N on S's site in free-standing monolayer MoSSe (Janus 2H) by HSE06 (remark: such sites, shapes and spins missed their lab check) -> net magnetic moment from spin at q = +1 0.0 μB, d_NN(N–Mo), q = +1 1.97 Å, Bader charge on N (q = +1) -1.13 e, net magnetic moment from spin at q = 0 1 μB, d_NN(N–Mo), q = 0 1.99 Å, Bader charge on N (q = 0) -1.12 e